1. zinc blende SiC, silicon interstitial (Si<sub>i</sub>), 3C polytype, charge +2, Td symmetry, atom: the defect's Si, with 4 C and 6 Si as neighbours: PBEsol at r2SCAN's lattice (remark: the ground state's spin is unsure; another spin is lower in r2SCAN) highest single-atom vibrational wavenumber with all other atoms frozen 527 1/cm
2. monoclinic HfO<sub>2</sub> in P2<sub>1</sub>/c, no. 14, sulfur–scandium complex (S<sub>O</sub>–Sc<sub>Hf</sub>), charge +3, at a 3-fold site of O, C1 symmetry, atom: the defect's S, with 2 O, 1 Sc and 4 Hf as neighbours: r2SCAN highest single-atom vibrational wavenumber with all other atoms frozen 487 1/cm, second-highest vibrational wavenumber from the single-atom partial Hessian (all other atoms frozen) 455 1/cm, lowest principal Einstein frequency of the atom with the rest of the lattice held fixed 368 1/cm
3. zinc-blende GaAs in F-43m, Cu on Ga's site next to S on As's site, charge -1, C3v symmetry, atom: the defect's S, with 1 Cu and 3 Ga as neighbours: RPBE at r2SCAN's lattice Einstein wavenumber ν̃_E in the stiffest direction with the remaining atoms held fixed (supercell of 64 sites, one k-point) 261 1/cm
4. β-Ga<sub>2</sub>O<sub>3</sub> in C2/m, no. 12, beryllium–tin complex (Be<sub>Ga</sub>–Sn<sub>Ga</sub>), charge +1, at a 4-fold site of Ga and a 6-fold site of Ga, Cs symmetry, atom: the defect's Be, with 4 O as neighbours: r2SCAN highest single-atom vibrational wavenumber with all other atoms frozen 701 1/cm, second-highest vibrational wavenumber from the single-atom partial Hessian (all other atoms frozen) 624 1/cm, lowest principal Einstein frequency of the atom with the rest of the lattice held fixed 352 1/cm